At the r2SCAN, harmonic level, Hg3BeSe4 in I-42m shows a lowest zone-center optical phonon frequency from r2SCAN (imaginary modes shown as negative) of 21 1/cm, a r2SCAN frequency of the highest-lying Γ phonon before the LO-TO correction of 442 1/cm, a lowest wavenumber of the cell-doubling phonons calculated with r2SCAN (negative if imaginary) of 18 1/cm, a most negative vibrational frequency with the r2SCAN meta-GGA (0 if all frequencies are real) of 0 1/cm, a highest phonon frequency calculated with r2SCAN of 454 1/cm and a phonon DOS centroid (r2SCAN) of 148 1/cm. According to r2SCAN, harmonic, Ti3MoGa2 in P-3m1 has a lowest zone-center optical phonon frequency from r2SCAN (imaginary modes shown as negative) of 112 1/cm, a r2SCAN frequency of the highest-lying Γ phonon before the LO-TO correction of 302 1/cm, a lowest wavenumber of the cell-doubling phonons calculated with r2SCAN (negative if imaginary) of 90 1/cm, a most negative vibrational frequency with the r2SCAN meta-GGA (0 if all frequencies are real) of 0 1/cm, a highest phonon frequency calculated with r2SCAN of 322 1/cm and a phonon DOS centroid (r2SCAN) of 208 1/cm. According to r2SCAN, harmonic, olivine-type Ca2SiSe4 has a lowest zone-center optical phonon frequency from r2SCAN (imaginary modes shown as negative) of 32 1/cm, a r2SCAN frequency of the highest-lying Γ phonon before the LO-TO correction of 442 1/cm, a lowest wavenumber of the cell-doubling phonons calculated with r2SCAN (negative if imaginary) of 22 1/cm, a most negative vibrational frequency with the r2SCAN meta-GGA (0 if all frequencies are real) of 0 1/cm, a highest phonon frequency calculated with r2SCAN of 459 1/cm and a phonon DOS centroid (r2SCAN) of 177 1/cm. At the r2SCAN, harmonic level, Zr3SiO8 in I-42m shows a lowest zone-center optical phonon frequency from r2SCAN (imaginary modes shown as negative) of 131 1/cm, a r2SCAN frequency of the highest-lying Γ phonon before the LO-TO correction of 847 1/cm, a lowest wavenumber of the cell-doubling phonons calculated with r2SCAN (negative if imaginary) of 25 1/cm, a most negative vibrational frequency with the r2SCAN meta-GGA (0 if all frequencies are real) of 0 1/cm, a highest phonon frequency calculated with r2SCAN of 927 1/cm and a phonon DOS centroid (r2SCAN) of 423 1/cm.